| Crystal | Symmetry | Theory | Result |
|---|---|---|---|
| Mo5 Ni1 Rh6 | Immm | r2SCAN | CIELAB lightness 86; color coordinate a* 1; b* value 0.00; chroma in the CIE L*a*b* colour space 1 |
| CuPO3F·2H2O | P2_1/c | HSE06 | max. abs. magnetic moment per Cu atom (within atomic spheres) 0.79 μB |
| Ir1 Mg2 Zn1 | Cmcm | r2SCAN | bulk modulus B0 94 GPa |
| ordered SiSe0.5S1.5 | Cm | r²SCAN+rVV10 shifted to the HSE06 gap | E_onset (direct absorption, α = 1/μm) 4.18 eV; calculated E_onset − Eg 0.69 eV; E_onset (direct absorption, α = 10/μm) 4.88 eV; α at 589 nm (direct transitions only) 0.00 per μm; ideal solar conversion efficiency of a 0.5 micron thick PV cell without phonon-assisted absorption 0.0 % |
| Ga6 Sc5 Zr1 | Cmmm | r2SCAN | hyperbolic bandwidth 0.00 eV; mean imaginary part of the interband dielectric function from 800 to 2500 nm 30 |
| Ni1 O4 Rh1 | P2/m | r²SCAN+U | electric field gradient Vzz at Ni -0.76 ×10²¹ V/m²; Ni quadrupolar asymmetry parameter ηQ 0.10; modulus of the nickel nuclear quadrupole coupling e²Qq/h 2.96 MHz; frequency of the uppermost Ni NQR line 1.48 MHz; electric field gradient Vzz at Rh -5.64 ×10²¹ V/m²; Rh quadrupolar asymmetry parameter ηQ 0.55 |
| K2TlNiF6 | R-3 | r²SCAN+U shifted to the HSE06 gap | refractive index at 589 nm (E ⊥ c) 1.70; refractive index along the c axis at 589 nm 1.78 |
| AuSn4SeS2 | P2/m | r2SCAN | CIELAB lightness 80; color coordinate a* 2; b* value -2; chroma in the CIE L*a*b* colour space 3 |
| Pd8CuBi2 | C2/m | r2SCAN | calculated energy gap including spin-orbit interaction 0.00 eV |
| Pd3 Sb1 Sr2 | R-3m | r2SCAN | bulk modulus B0 79 GPa |
| Co2 Fe5 | I4/mmm | r2SCAN | DOS at the Fermi level 0.42 per eV per atom |
| As3 Ga1 Pt4 Sr2 | P-4m2 | r2SCAN | volume 20 A^3/atom |